With r2SCAN, we obtain for tetragonal As1 La8 Sn5 (I-4) a calculated energy gap including spin-orbit interaction of 0.00 eV.

Calculations on tetragonal Cr1 Pt2 Ta1 (P4/mmm) with r2SCAN yield a calculated energy gap including spin-orbit interaction of 0.00 eV.

Calculations on trigonal Br1 Ga2 I1 La2 (P3m1) with HSE06 yield a calculated energy gap including spin-orbit interaction of 0.00 eV.

With r2SCAN, we obtain for trigonal As1 Hg1 O6 Pt1 (P-31c) a calculated energy gap including spin-orbit interaction of 0.00 eV.

With r2SCAN, we obtain for orthorhombic Bi1 In5 Mg4 (Pmmm) a calculated energy gap including spin-orbit interaction of 0.00 eV.

Calculations on orthorhombic In1 Se3 Sn2 (Immm) with r2SCAN+rVV10 yield a calculated energy gap including spin-orbit interaction of 0.00 eV.

With HSE06, we obtain for monoclinic La6 S2 Se1 Te3 (C2/m) a calculated energy gap including spin-orbit interaction of 0.00 eV.

With HSE06, we obtain for monoclinic Bi2 Mg8 Pt1 (C2/m) a calculated energy gap including spin-orbit interaction of 0.00 eV.